Computed values

Sr2TaPt7P3 (strontium tantalum platinum phosphide) in I-4m2; r2SCAN; n(Ta 5d) per atom summed over filled states: 3.7; occupied Ta 5d band centre relative to EF: -4.38 eV; n(Pt 5d) per atom summed over filled states: 8.9; occupied Pt 5d band centre relative to EF: -4.11 eV; n(P 3p) per atom summed over filled states: 3.9; occupied P 3p band centre relative to EF: -4.60 eV
C2 O6 Pt1 Rb2 in C2/m; r2SCAN; Bader volume averaged over Rb sites: 26.0 Å^3; Bader volume averaged over Pt sites: 22.3 Å^3; Bader volume averaged over C sites: 3.1 Å^3; Bader volume averaged over O sites: 15.0 Å^3